First-principles data

Q: What does PBEsol give for tetragonal ordered Hf₀.₅Zr₀.₅Al₃ (P4/mmm)?
A: The bulk modulus is 110 GPa.

Task: estimate the r²SCAN result for Mg3W2Mo3N10 (R3m).
Answer: bulk modulus 291 GPa

Task: estimate the r²SCAN result for hexagonal SrGa₂As₂ (P6₃/mmc).
Answer: bulk modulus 58 GPa

Task: estimate the r²SCAN result for tetragonal Li₂HgGeTe₄ (I-42m).
Answer: bulk modulus 28 GPa

Q: What does PBEsol give for orthorhombic W₂MoReC₄ (Amm2)?
A: The bulk modulus is 412 GPa.

Q: What does r²SCAN give for tetragonal Y₅Pt₄AuSnSb₄ (I-4)?
A: The bulk modulus is 101 GPa.

Q: What does r2SCAN+rVV10 give for monoclinic Te₂Se (C2/m)?
A: The bulk modulus is 43 GPa.

Task: estimate the r2SCAN+U result for cubic MoO₃ (I23).
Answer: bulk modulus 42 GPa

Q: What does r2SCAN+rVV10 give for BiSb3I2 (C2/m)?
A: The bulk modulus is 22 GPa.

Q: What does r2SCAN+U give for rhombohedral NiPtRh₂O₆ (R3)?
A: The bulk modulus is 230 GPa.

Q: What does r2SCAN+rVV10 give for monoclinic K₂Sn₂O₃ (C2/m)?
A: The bulk modulus is 31 GPa.

Q: What does r²SCAN give for hexagonal YAs (P6₃/mmc)?
A: The bulk modulus is 81 GPa.